Simulation summary

compound; symmetry; system; functional; result
SrCuP; No. 187; neutral He(i) defect, supercell of 24 atoms; DFT (r2SCAN); largest displacement magnitude among host-lattice atoms 0.125 Å
Ga3As2N; No. 36; -; DFT (r2SCAN); volume 18.2 Å3/atom
Ti2TaRuAl4; Pmm2; neutral Al vacancy (site 2 of 4), 32-atom cell; DFT (r2SCAN); "average outward displacement of the defect's nearest neighbors -0.008 Å; largest displacement magnitude among host-lattice atoms 0.041 Å"
HC2N3; No. 36; -; hybrid DFT (HSE06); volume 5.7 Å3/atom
In3Te4; No. 166; Cd(In) defect (site 1 of 2), substituted fraction x = 1/12; rVV10; substitution energy E_sub 0.08 eV
(001)-oriented IrCo2 surface; No. 12; film thickness 5.8 Å; DFT-PBEsol; E_surf 2.69 J m-2
Nb10Ge7; No. 162; -; DFT (r2SCAN); enthalpy of formation -0.52 eV/atom
Cd8La2LiZn; No. 25; -; PET-OMAD-S (machine-learned potential); enthalpy of formation -0.21 eV/atom
NbAu4Ag; P4/mmm; (110) surface, 4.1 Å film; hybrid DFT (HSE06); theoretical band gap 0.00 eV
Sc3Si5; No. 1; neutral V(Sc) defect (10-fold site), 32-atom cell, Si-rich growth conditions; DFT-PBEsol; energy of formation 1.91 eV
C15 ZrMo2; No. 227; Nb(Zr) defect, substituted fraction x = 1/8; DFT (r2SCAN); near-Fermi-level density of states (DOS, window half-width ≈ 0.4 eV) 0.559 states/eV per atom
Rb2KAs; No. 194; -; HSE12s; theoretical band gap 0.45 eV
VCo3; No. 221; Pd(Co) defect, substituted fraction x = 1/24; HSEsol; near-Fermi-level density of states (DOS, window half-width ≈ 0.4 eV) 0.413 states/eV per atom
(11-20)-oriented CsLiTiF6 surface; No. 149; film thickness 10.6 Å; N12-SX; conduction band minimum below the vacuum level 3.73 eV
Zn5SeTe4; No. 8; -; Stillinger-Weber (force field); lowest optical-branch frequency at the BZ center (negative for an imaginary mode) 66.90 cm⁻¹
(010)-oriented TiMo surface; No. 59; film thickness 7.9 Å; EAM (force field); E_surf 1.95 J m-2